Computed values

formula & space group & method & result \\
\hline
barium zinc arsenide (BaZn₃As₃) & Pm3̄n & DFT-r2SCAN & (V_xx − V_yy)/V_zz at the As site 0.00; magnitude of the As quadrupole coupling constant 79.3 MHz; frequency of the uppermost As NQR line 39.6 MHz \\
hafnium iron antimonide (Hf₂FeSb) & P2₁/m & DFT-r2SCAN & largest sphere-integrated spin magnetic moment 1.87 μB \\
Pd₅AuAl₃ intermetallic & P6₃/mcm & DFT-r2SCAN & lightness (L*) 81; a* coordinate in CIELAB color space 2; b* coordinate in CIELAB colour space 14; chroma in the CIE L*a*b* colour space 14 \\
sodium zinc rhodium oxide (Na₂ZnRh₂O₆) & C2/m & DFT-r2SCAN & magnitude of the Zn quadrupole coupling constant 16.2 MHz; frequency of the uppermost Zn NQR line 4.56 MHz; Rh-site V_zz -14.6 ×10²¹ V/m²; (V_xx − V_yy)/V_zz at the Rh site 0.14 \\